- Sr2Gd5As3Te4(001) surface in #139: DFT (r2SCAN) work function 2.17 eV
- Cs2AuN3 in #127: hybrid DFT (HSE06) calculated least direct gap 3.29 eV
- SbTe2 in #12, H interstitial (H(i)): r2SCAN+rVV10, against HSE06's band edges defect's donor level, below the conduction-band bottom 0.42 eV, defect's acceptor level, above the valence-band top 0.13 eV, defect's deepest level, from the nearer band edge 0.13 eV, formation energy of interstitial H⁺ at the valence-band top 1.45 eV
- BaW6O12 in I4/m: DFT (r2SCAN) largest atomic moment 0.43 μB, magnetisation 0.00 T, lead of parallel spins over the best other order -19 meV per magnetic atom
- ZrSi in Immm: DFT (r2SCAN) formation energy -0.93 eV/atom [experiment: ZrSi (FeB type, Pnma): formation enthalpy -37 kcal/mol (298 K)]
- potassium graphitide (KC8) in #70: r2SCAN+rVV10 density 2.02 g/cm³, energy above competing phases -11 meV/atom, cohesive energy 7.00 eV/atom, states at Fermi level 0.20 per eV per atom
- Nb2SnB3 in #65: DFT (r2SCAN) density 7.35 g/cm³, energy above competing phases 85 meV/atom, cohesive energy 6.38 eV/atom, states at Fermi level 0.29 per eV per atom
- KLiAgAsS4 in #82: r2SCAN+rVV10 formation energy -0.74 eV/atom
- Er3As5O12 in #1: DFT (r2SCAN) bulk modulus 74 GPa
- TiV4MoO9 in P3: hybrid DFT (HSE06) calculated least direct gap 1.52 eV, density 5.26 g/cm³
- NaY2S3 in #12: DFT (r2SCAN) magnetic moment 0.00 μB/atom
- tetraarsenic trisulfide (As4S3) in #160: r2SCAN+rVV10 formation energy -0.12 eV/atom
- Mg3Ga8Al2Sn3P16 in #112: DFT (r2SCAN) density 3.63 g/cm³, energy above competing phases 22 meV/atom, cohesive energy 3.58 eV/atom
- CdMo6S8 in #148: DFT (r2SCAN) shear modulus 21 GPa, Young's modulus 58 GPa
- Gd3Lu5Sc2H10O10 in #115: hybrid DFT (HSE06) calculated band gap 3.95 eV
- HgBe7Te8 in #156: r2SCAN+rVV10 volume 23.9 Å³/atom